## V_O at the 180° (010) DW in polar o-phase HfO2 (Pca2_1), with the tetragonal pattern reversed and the polar layers in register, which is locally Pbca, at -2% biaxial strain across the polar axis, charge +2, defect at (0.25, 0.75, 0.25) of the non-polar parent's cell, 3-fold O site, one defect per 52 Å² of wall, wall moving with oxygen crossing the cation plane
PBEsol on r2SCAN+rVV10 geometries results
remark: not checked against measurements; uncorrected for its images' field, which can attract the wall
easier-direction activation barrier for a domain-wall step across the defect: 0.876 eV
barrier to the wall stepping through the defect in the less favorable direction: 0.977 eV
largest overall uphill energy for the domain wall to get past the defect, easier of the two directions: 1.028 eV
largest overall uphill energy for the domain wall to get past the defect, harder of the two directions: 1.028 eV

## Ru(0001) (clean), band of the W-F stretch of F bonded to W (one mode per cell) at the reacting site after the step WF4* → WF3* + F* (earlier: WF6 dissociates at its bond to F, then the fragment gives F to the face), 1.0 nm² surface cell
GGA-PBEsol results
remark: such values missed their lab check in r2SCAN+rVV10; the product may have lower forms
harmonic frequency: 637 cm^-1

## N2H4 adsorbed on Rh(111) with an F precoverage of 9.9 nm⁻², supercell area of 1.01 nm²
rev-vdW-DF2 results
net Bader charge of the adsorbate: 0.61 e
Δφ on adsorption: -1.07 eV
highest adsorbate normal-mode frequency (harmonic approximation): 3333 cm^-1

## adlayer of CH3CH(CH2)CH3 on Al-terminated D023-ZrAl3(110), supercell area of 1.47 nm²
RPBE//rev-vdW-DF2 results
remark: not checked against measurements; the surface itself rearranges; may be far too high, as forms that rebuild the surface were set aside
integral formation energy per adsorbate at 6.1 nm⁻², CH4(g)/H2(g) references: 4.61 eV

## β-Si3N4 (P6_3/m), complex formed by a Si-on-N antisite and a Hf dopant on a Si site, global-minimum configuration found for each charge state
r²SCAN results
remark: the supercell may bias an open shell's anisotropy; not checked against measurements
biaxial strain coefficient of the formation energy ((001) plane, tensile strain positive) in charge state -2, Fermi energy at the valence-band maximum: -397 meV/%
dE_f/dε for uniaxial stress ∥ [100] (ε > 0 in tension, q = -2, EF = E_VBM, min. over orientations): -197 meV/%
maximum strain derivative of the defect formation energy over orientations, uniaxial tension along [100], charge state -2, Fermi level at the VBM: 25 meV/%

## a-In-Ga-O (cation ratio In:Ga = 3:1), O atom (bonded to 3 In and 1 Ga; 3.19 Å from the defect) at an O vacancy (charge 0; the missing O was bonded to 4 In; nearest metals In at 1.8 Å, In at 2.0 Å, In at 2.4 Å, In at 2.6 Å and In at 3.3 Å)
HSE06 on r2SCAN geometries results
remark: such values missed their lab check; a learned potential made the glass; it may ionize in a larger cell
¹⁷O quadrupole coupling C_Q (eQV_zz/h): -1.40 MHz

## amorphous In-Ga-Zn-O (In:Ga:Zn = 3:1:1), O atom (bonded to 1 In, 1 Ga and 1 Zn; 2.64 Å from the defect) at an O vacancy (charge 0; the missing O was bonded to 1 In and 2 Ga; nearest metals In at 1.5 Å, Ga at 1.6 Å, Ga at 2.4 Å, Zn at 2.7 Å and In at 3.4 Å)
LAK on r2SCAN geometries results
remark: such values missed their lab check; a learned potential made the glass; the sign means little, as η is near 1
¹⁷O quadrupole coupling C_Q (eQV_zz/h): -3.44 MHz

## α-cristobalite SiO2(101) with 4.9 single silanols per nm², band of the rock of CH3 bonded to Si (mixed with the antisymmetric Si-C stretch of CH3 bonded to Si; the 2nd highest in wavenumber of 3 such; 2 modes per cell) at the reacting site before the step O-SiMe3* + AlCl3 → O-AlCl2* + SiMe3Cl (earlier: SiMe3(NMe2) binds at O-H and loses NMe2 as HNMe2), 1.6 nm² cell
r2SCAN+rVV10 results
remark: such values missed their lab check in r2SCAN+rVV10
harmonic vibrational frequency of the band's lowest mode: 758 cm^-1
ω_harm (highest mode of the band): 768 cm^-1